Simulation summary

We ran DFT-r2SCAN on the (10-11) surface of Co₂Y₃ (space group P-3m1) (9.8 Å slab) and found that its surface energy is 1.16 J/m^2.

When the (110) surface of RuH (space group Fm-3m) (8.4 Å slab) is calculated with DFT-r2SCAN, the surface energy is 2.35 J/m^2.

When the (10-10) surface of Zr2VC (space group P63/mmc) (11.1 Å film) is calculated with DFT-PBEsol (remark: doubtful: the cell, or its vacuum, may be too small for this result), the surface energy is 1.55 J/m^2.

When the (100) surface of AlPt₂CaSi (space group P4/nmm) (16.5 Å slab) is calculated with N12 (remark: doubtful: it includes the strain energy of another functional's geometry), the surface energy is 1.25 J/m^2.

We ran EAM (force field) on the (11-20) surface of NiCu4Al2 (space group R3m) (4.0 Å film) and found that its surface energy is 1.63 J/m^2.

We ran HSEsol+SOC on the (110) surface of CuPdYLa (space group F-43m) (5.0 Å slab) (remark: doubtful: it includes the strain energy of another functional's geometry) and found that its surface energy is 0.88 J/m^2.

When the (11-20) surface of Bi₂Sn₂Cu₃Au (space group P3m1) (6.4 Å slab) is calculated with DFT-PBEsol, the surface energy is 0.79 J/m^2.

When the (11-20) surface of In4PAsSb2 (space group P3m1) (8.8 Å film) is calculated with r²SCAN+rVV10 (remark: doubtful: it includes the strain energy of another functional's geometry), the surface energy is 0.50 J/m^2.

We ran r²SCAN+SOC on the (001) surface of CuHf₂Ge₂ (space group C2/m) (8.6 Å slab) and found that its surface energy is 1.82 J/m^2.

When the (110) surface of B2 RhGa (space group Pm-3m) (8.5 Å film) is calculated with DFT-r2SCAN, the surface energy is 1.36 J/m^2.

We ran DFT-PBEsol on the (100) surface of SnCuAg₂Se₄ (space group I-4) (5.9 Å slab) and found that its surface energy is 0.45 J/m^2.

We ran DFT-r2SCAN on the (10-10) surface of Ga₃RuCa₂ (space group P6₃/mmc) (9.5 Å slab) and found that its surface energy is 0.88 J/m^2.

When the (110) surface of LaYInGa (space group F-43m) (10.5 Å film) is calculated with optB88-vdW (remark: doubtful: it includes the strain energy of another functional's geometry), the surface energy is 0.99 J/m^2.

When the (001) surface of La2HfZrPt2 (space group Ibam) (9.3 Å film) is calculated with r²SCAN+SOC (remark: doubtful: it includes the strain energy of another functional's geometry), the surface energy is 1.37 J/m^2.

When the (11-20) surface of Cu₃Ni₃Co (space group R3m) (4.9 Å slab) is calculated with SevenNet-0 (machine-learned potential), the surface energy is 1.83 J/m^2.

We ran r²SCAN+SOC on the (11-20) surface of V2Ru3Ge2 (space group R3m) (6.2 Å film) (remark: doubtful: it includes the strain energy of another functional's geometry) and found that its surface energy is 2.25 J/m^2.